Q: What does HSE06 on r2SCAN geometries give for an O atom (bonded to 1 In and 2 Ga; 3.92 Å from the defect) at interstitial H (charge -1; as H on metal; nearest metals In at 1.9 Å, In at 1.9 Å, In at 2.8 Å, Ga at 3.0 Å and Ga at 3.1 Å) in a-In–Ga–Zn–O with cation ratio In:Ga:Zn = 2:3:1 (remark: such values missed their lab check; a learned potential made the glass; usually not the lowest form at this charge; includes a lasting rearrangement of the glass)?
A: The oxygen-17 quadrupolar coupling C_Q is 5.81 MHz.

Task: estimate the r2SCAN result for an O atom (bonded to 3 In and 1 Zn; to 2 In and 2 Zn without the defect; 2.44 Å from the defect) at an O vacancy holding one H (charge +1; as H on metal; the missing O was bonded to 2 In and 2 Zn; nearest metals Zn at 1.8 Å, Zn at 2.0 Å, In at 2.1 Å, In at 3.0 Å and In at 3.7 Å) in amorphous In-Zn oxide (In:Zn = 2:1) (remark: such values missed their lab check; a learned potential made the glass; includes a lasting rearrangement of the glass).
Answer: oxygen-17 quadrupolar coupling C_Q -2.46 MHz and η (EFG) 0.61

Task: estimate the LAK on r2SCAN geometries result for an O atom (bonded to 1 Ga and 3 Zn; to 1 In, 1 Ga and 2 Zn without the defect; 1.94 Å from the defect) at an O vacancy with two H 3.6 and 3.9 Å away (charge +2; as one H on metal and a hydroxyl; the missing O was bonded to 1 In and 3 Zn; the metals nearest to the vacant site are Zn at 1.7 Å, Zn at 2.2 Å, Zn at 2.2 Å, In at 2.5 Å and Zn at 3.0 Å) in a-In–Ga–Zn–O with cation ratio In:Ga:Zn = 2:1:3 (remark: such values missed their lab check; a learned potential made the glass).
Answer: oxygen-17 quadrupolar coupling C_Q 2.12 MHz

Q: What does r2SCAN give for an O atom (bonded to 1 In, 1 Ga and 1 Zn; 2.88 Å from the defect) at an O vacancy holding two H (charge 0; as two H on metals; the missing O was bonded to 2 Ga and 1 Zn; nearest metals Ga at 1.8 Å, Ga at 1.9 Å, Zn at 2.5 Å, Ga at 2.6 Å and Zn at 3.2 Å) in a-In–Ga–Zn–O with cation ratio In:Ga:Zn = 1:3:6 (remark: such values missed their lab check; a learned potential made the glass)?
A: The oxygen-17 quadrupolar coupling C_Q is 4.69 MHz and the η (EFG) is 0.39.

Task: estimate the r2SCAN result for an O atom (bonded to 3 In and 1 Zn; 3.68 Å from the defect) at interstitial H (charge +1; as a hydroxyl; nearest metals Zn at 2.3 Å, In at 2.4 Å, In at 2.6 Å, In at 2.7 Å and In at 3.5 Å) in a-In–Ga–Zn–O with cation ratio In:Ga:Zn = 3:2:1 (remark: such values missed their lab check; a learned potential made the glass).
Answer: oxygen-17 quadrupolar coupling C_Q 2.27 MHz and η (EFG) 0.52

Q: What does LAK on r2SCAN geometries give for an O atom (bonded to 3 Ga; 2.85 Å from the defect) at an O vacancy (charge +2; the missing O was bonded to 3 Ga; nearest metals Ga at 2.4 Å, Ga at 2.8 Å, Ga at 2.9 Å, Ga at 3.2 Å and Ga at 3.3 Å) in a-In–Ga–Zn–O with cation ratio In:Ga:Zn = 1:4:1 (remark: such values missed their lab check; a learned potential made the glass; includes a lasting rearrangement of the glass)?
A: The oxygen-17 quadrupolar coupling C_Q is 4.47 MHz.

Task: estimate the LAK on r2SCAN geometries result for an O atom (bonded to 3 In and 1 Ga; 3.83 Å from the defect) at an O vacancy holding two H (charge 0; as two H on metals; the missing O was bonded to 1 In and 2 Zn; nearest metals Zn at 2.0 Å, In at 2.0 Å, Zn at 2.3 Å, In at 3.2 Å and Ga at 3.5 Å) in amorphous In-Ga-Zn oxide (In:Ga:Zn = 3:1:2) (remark: such values missed their lab check; a learned potential made the glass; the sign means little, as η is near 1).
Answer: oxygen-17 quadrupolar coupling C_Q -2.61 MHz

Task: estimate the r2SCAN result for an O atom (bonded to 2 In and 2 Zn at 1.99 to 2.21 Å) in amorphous In-Ga-Zn oxide (In:Ga:Zn = 5:1:6) (defect-free, quenched sample 5) (remark: such values missed their lab check; a learned potential made the glass).
Answer: oxygen-17 quadrupolar coupling C_Q -1.82 MHz and η (EFG) 0.51

Task: estimate the LAK on r2SCAN geometries result for an O atom (bonded to 3 In; 2.90 Å from the defect) at an O vacancy holding one H (charge +1; as H on metal; the missing O was bonded to 4 In; nearest metals In at 2.0 Å, In at 2.4 Å, In at 2.5 Å, In at 2.7 Å and Zn at 3.1 Å) in amorphous indium zinc oxide with an atomic In:Zn ratio of 5:1 (remark: such values missed their lab check; a learned potential made the glass).
Answer: oxygen-17 quadrupolar coupling C_Q 2.49 MHz

Q: What does LAK on r2SCAN geometries give for an O atom (bonded to 2 In and 1 Zn; to 2 In and 2 Zn without the defect; 1.32 Å from the defect) at interstitial H (charge -1; as a hydroxyl; nearest metals Ga at 2.3 Å, Zn at 2.4 Å, In at 2.7 Å, Zn at 2.8 Å and In at 2.9 Å) in a-In–Ga–Zn–O with cation ratio In:Ga:Zn = 5:1:3 (remark: such values missed their lab check; a learned potential made the glass; it may ionize in a larger cell; metals trap two of the electrons, and in HSE06 such forms are almost never as stable as charge +1; includes a lasting rearrangement of the glass)?
A: The oxygen-17 quadrupolar coupling C_Q is -2.77 MHz.

Q: What does LAK on r2SCAN geometries give for an O atom (bonded to 3 Ga and 1 Zn; 2.62 Å from the defect) at interstitial H (charge -1; as H on metal; nearest metals Ga at 1.6 Å, Ga at 2.5 Å, Ga at 2.9 Å, Ga at 3.0 Å and Ga at 3.2 Å) in amorphous gallium zinc oxide with an atomic Ga:Zn ratio of 2:1 (remark: such values missed their lab check; a learned potential made the glass; usually not the lowest form at this charge)?
A: The oxygen-17 quadrupolar coupling C_Q is 1.86 MHz.

Q: What does HSE06 on r2SCAN geometries give for an O atom (bonded to 3 In and 1 Zn; 3.23 Å from the defect) at an O vacancy (charge 0; the missing O was bonded to 1 In and 3 Zn; nearest metals In at 1.9 Å, Zn at 2.0 Å, Zn at 2.3 Å, Zn at 2.4 Å and In at 2.9 Å) in amorphous In-Zn oxide (In:Zn = 1:1) (remark: such values missed their lab check; a learned potential made the glass; it may ionize in a larger cell)?
A: The oxygen-17 quadrupolar coupling C_Q is 4.13 MHz.

Task: estimate the HSE06 on r2SCAN geometries result for an O atom (bonded to 3 In at 2.07 to 2.19 Å) in a-In–Ga–Zn–O with cation ratio In:Ga:Zn = 10:1:1 (defect-free quenched configuration #5) (remark: such values missed their lab check; a learned potential made the glass).
Answer: oxygen-17 quadrupolar coupling C_Q 5.45 MHz

Q: What does r2SCAN give for an O atom (bonded to 2 Ga and 1 Zn; 3.16 Å from the defect) at an O vacancy holding one H (charge +1; as H on metal; the missing O was bonded to 3 Ga; nearest metals Ga at 1.8 Å, Ga at 2.1 Å, Ga at 2.9 Å, Ga at 3.1 Å and Ga at 3.7 Å) in amorphous gallium zinc oxide with an atomic Ga:Zn ratio of 5:1 (remark: such values missed their lab check; a learned potential made the glass; includes a lasting rearrangement of the glass)?
A: The oxygen-17 quadrupolar coupling C_Q is 5.28 MHz and the η (EFG) is 0.50.

Task: estimate the r2SCAN result for an O atom (bonded to 3 In and 1 Ga; 3.72 Å from the defect) at interstitial H (charge +1; as a hydroxyl; nearest metals In at 2.5 Å, In at 2.5 Å, In at 2.8 Å, In at 3.0 Å and In at 3.1 Å) in amorphous indium gallium oxide with an atomic In:Ga ratio of 2:1 (remark: such values missed their lab check; a learned potential made the glass).
Answer: oxygen-17 quadrupolar coupling C_Q -2.22 MHz and η (EFG) 0.65

Task: estimate the HSE06 on r2SCAN geometries result for an O atom (neighbours Zn at 1.89 Å (which has 4 O), Zn at 1.92 Å (4 O), Zn at 1.94 Å (3 O), Zn at 2.14 Å (4 O); 3.03 Å from the defect) at interstitial H (charge -1; as H on metal; nearest metals Zn at 1.6 Å, Zn at 2.0 Å, Zn at 2.7 Å, Zn at 2.9 Å and Zn at 3.0 Å) in amorphous gallium zinc oxide with an atomic Ga:Zn ratio of 1:2 (remark: such values missed their lab check; a learned potential made the glass; usually not the lowest form at this charge; includes a lasting rearrangement of the glass; the sign means little, as η is near 1).
Answer: oxygen-17 quadrupolar coupling C_Q -3.53 MHz and η (EFG) 0.96